- Au3Cu2In [Cmmm], (010) surface, 19.4 Å film: DFT-HSE06 workfunction 4.6 eV
- SrNbO3 [Pnma], (100) surface, 5.7 Å film: DFT-HSE06 workfunction 2.4 eV
- SrAu2ZnSn [I-4m2], (100) surface, 11.0 Å film: SG4 workfunction 3.7 eV
- intermetallic BaCaZnIn [F-43m], (110)-oriented surface, 13.9 Å film: BEEF-vdW workfunction 3.1 eV
- intermetallic Ti5Co7 [P-3m1], (10-10)-oriented surface, 4.1 Å film: DFT-r2SCAN (remark: doubtful) workfunction 4.1 eV
- intermetallic BaPt4Al4, thin film exposing the (101) face, about 8 Å thick (on the ordered crystal's own axes): BEEF-vdW workfunction 4.4 eV
- intermetallic Sr2MgSn [Fm-3m], (110)-oriented surface, 14.2 Å film: DFT (LDA) workfunction 3.3 eV
- Ti2YS4I [P4/mmm], (101)-oriented surface, 4.1 Å film: DFT-r2SCAN workfunction 4.5 eV
- intermetallic BaY2Ag3 [P4/mmm], (110)-oriented surface, 10.5 Å film: DFT-PBEsol workfunction 2.9 eV
- intermetallic CaScPt2Al [I-4m2], (100)-oriented surface, 10.4 Å film: r²SCAN+SOC workfunction 3.5 eV
- Ta2CN [Cmc21], (110)-oriented surface, 12.4 Å film: DFT-r2SCAN workfunction 2.9 eV
- intermetallic BaCaZn, thin film exposing the (110) face, about 11 Å thick, with Sr for the outermost Ba: HISS workfunction 2.8 eV